First-principles data

When the reaction Mg(CF3COO)* + CF3COOH(g) → Mg(CF3COO)2* + H* (on O) at a top Mg atom (originally bonded to 5 O) on clean MgO(100) (1.41 nm² slab cell) is calculated with r²SCAN+rVV10 (remark: not checked against measurements; a state may be metastable), the ΔE_rxn for the ligand-uptake step is -1.15 eV.
We ran RPBE//r²SCAN+rVV10 on the reaction Al(hfac)2* + F* + Hhfac(g) → Al(hfac)3* + HF(g) at a top Al atom (originally bonded to 5 F) on 5-fold site of α-AlF3(01-12) (1.92 nm² slab cell) (remark: not checked against measurements; a state may be metastable) and found that its ΔE_rxn for the ligand-uptake step is 1.24 eV.
We ran ωB97M-V//r²SCAN+rVV10 on the reaction AlCl3(PMe3)* + PMe3(g) → AlCl3(PMe3)2* at a top Al atom (originally bonded to 3 O) on bare α-Al2O3(0001) (1.37 nm² cell) (remark: not checked against measurements; a state may be metastable) and found that its ΔE_rxn for the ligand-uptake step is -0.20 eV.
When the reaction Y* + H(Me2amd)(g) → Y(Me2amd)* + H* (on O) (Me2amd = N,N'-dimethylacetamidinate) at a top Y atom (originally bonded to 5 O) on clean Y2O3(111) slab with the bixbyite structure (1.94 nm² slab cell) is calculated with r²SCAN+rVV10 (remark: not checked against measurements; a state may be metastable), the ΔE_rxn for the ligand-uptake step is -2.13 eV.